Calculated properties

Q: What does r2SCAN+rVV10 give for Ge2InSbTe5 (space group #156) (uniaxial [1-100] strain of -1.6%)?
A: The volume per atom is 29.6 Å^3/atom.